[GGA-PBEsol] Pd2SbSn4 (R-3m): density of states within about 0.4 eV of the Fermi level = 0.447 states/eV per atom
[rMS-RPBEl] Ga5InS3Se2Te (Cm) (remark: doubtful: it includes the strain energy of another functional's geometry): energy of mixing from InGa5TeSe5 and InGa5TeS5 in the Cm structure = 4.418 meV/atom
[SG4] Ag3Cu2InSn2 (Pm): density of states within about 0.4 eV of the Fermi level = 0.326 states/eV per atom
[HSE] BaCa4Sr8 (I4/m), (100) surface plane, 7.4-Å-thick slab: work function = 2.62 eV
[r²SCAN] ordered Rb0.5Li0.5Cl (P4/nmm), neutral Li_i, supercell of 32 atoms: largest shift of a host atom = 0.403 Å
[GGA-PBEsol] AlCu6Ni (P4/mmm), Au_Cu (next to 2 Al, 8 Cu and 2 Ni), on 1 of 24 sublattice sites: density of states within about 0.4 eV of the Fermi level = 0.381 states/eV per atom
[GGA-PBEsol] FePt4Pd, (101) film, about 11 Å thick: density of states within about 0.2 eV of the Fermi level = 1.300 states/eV per atom, spin polarisation near the Fermi level = 4.35 %, largest spin moment on one atom = 3.138 μB
[revTPSS] Ge2HfNi2 (I4/mmm): density of states within about 0.4 eV of the Fermi level = 0.601 states/eV per atom
[r²SCAN] Se8SiTa4 (F-43m), (001) surface plane, 5.2-Å-thick slab: density of states within about 0.2 eV of the Fermi level = 0.533 states/eV per atom
[HISS] MnRbSe2 (I-4m2): largest spin moment on one atom = 4.317 μB
[HSE06+D3(BJ)] ZrNbSe2Te2 (P2/m), Sb substituting for Te, 1 in 8 (remark: doubtful: the cells may differ in a second way, such as a distortion that only some of them made, so their differences needn't come from the stated change): density of states within about 0.4 eV of the Fermi level = 0.349 states/eV per atom
[r²SCAN+D3(BJ)] Mo7Ta (R-3m), (10-10) surface plane, 6.4-Å-thick slab (remark: doubtful: it includes the strain energy of another functional's geometry): surface energy = 3.82 J/m²
[r²SCAN] TmZnSn2 (P4/nmm): volume = 23.2 Å³ per atom
[optB86b-vdW] NaSbS2, (001) film, about 11 Å thick, with Tl for the outermost Na: electron affinity = 3.94 eV
[r²SCAN] Ca5Pd4Ag (P4/mmm), (101) surface, 13.7 Å film: work function = 3.38 eV
[r²SCAN+D4] AsGa4NP2 (Cm), (010) surface plane, 9.3-Å-thick slab (remark: doubtful: it includes the strain energy of another functional's geometry): surface energy = 0.84 J/m²
[AM05] BeMg2SSeTe (Cm): mean electron mass = 0.25 electron masses
[r²SCAN] Hg4SSe2Te (Pmm2), I substituting for Se, 1 in 8: substitution energy = 0.06 eV
[GGA-PBEsol] ScHfZn2 (P4/mmm) (remark: without LO-TO splitting): top optical phonon = 215 cm⁻¹
[HSEsol+SOC] BiLaO2Se (P21/m), (010) surface plane, 8.1-Å-thick slab: computed smallest direct gap = 2.732 eV
[r²SCAN] Mo5V4 (C2/m): volume = 14.5 Å³ per atom
[DFT-LDA] PdNi2Sn4 (C2/m), (001) surface, 5.1 Å film (remark: doubtful): density of states within about 0.2 eV of the Fermi level = 0.658 states/eV per atom
[GGA-PBEsol] HfNbO8Ti2 (Cmmm), (100) surface plane, 9.9-Å-thick slab: surface energy = 0.99 J/m²
[r²SCAN] S8SnTaW2, P_S (next to 3 W) in a sheet, on 1 of 32 sublattice sites: work function = 5.96 eV